{"compound": "clean W(110)", "system": "surface W atom (bonded to H and 10 W; level with the adsorbate-free surface's top heavy atom; one of 2 alike) beside intact adsorbed HfCp(NMe2)3, coverage 0.88 per nm²", "method": "PBEsol ΔSCF on r²SCAN+rVV10 geometries", "remark": "its lab check passed, but had no case like this", "W 4f7/2 binding energy (referenced to the Fermi level, calibrated to one measured line) [eV]": 31.12, "W 4f7/2 BE shift from the substrate signal [eV]": -0.27}